DFT results

1. ferroelectric Pca2_1 Hf<sub>0.5</sub>Zr<sub>0.5</sub>O<sub>2</sub>(111) film sandwiched between Ru(0001) electrodes under short-circuit conditions, 6 cation planes thick, ordered alloy, hcp Ru strained to fit the film, abrupt single-domain model, polarization counted from cubic fluorite, with Nb in place of all the outermost cations and 1/2 O added for each outermost cation at its top interface, at the bottom electrode: PBEsol on r2SCAN+rVV10 geometries (remark: the same calculation in r2SCAN+rVV10 missed its lab check; includes any change in the interface's bonding) Δφ<sub>Bn</sub> on switching P from pointing toward the electrode to pointing away from it -0.10 eV
2. hydrogen transfer from adsorbed (CH<sub>3</sub>)<sub>3</sub>CNH to the Si-terminated (10-11) surface of hexagonal MoSi<sub>2</sub> to form adsorbed (CH<sub>3</sub>)<sub>3</sub>CN: rev-vdW-DF2 (remark: not checked against measurements) reaction energy E<sub>rxn</sub>, non-interacting separate adsorbates -0.01 eV
3. arsenic–hafnium neutral-atom pair in isolation, lowest electronic state found, relative to the separate atoms: scalar-relativistic PBE0 (remark: not checked against measurements) interaction energy ΔE<sub>int</sub> at 0.8 Å 477.7 eV, interaction energy ΔE<sub>int</sub> at 0.9 Å 292.6 eV
4. hydrogenated a-SiCN containing 39 atom % H (Si<sub>36</sub>N<sub>22</sub>C<sub>28</sub>H<sub>54</sub> supercell), reaction Si-N + H2O → Si-OH + H-N of one molecule with one Si-N bond, at one 1.75 Å bond picked for a low transition state, with the attacked Si bonded to 1 H and 3 N, and the leaving N to 3 Si at angles of 113° and 122° to the bond: r2SCAN+rVV10 (remark: the glass is a bond-switching model) ZPE correction to the energy of the reactant complex (relative to the isolated molecule and pristine glass) 0.05 eV, ZPE correction to ΔE<sub>rxn</sub> (relative to the separated gas molecule and glass) 0.11 eV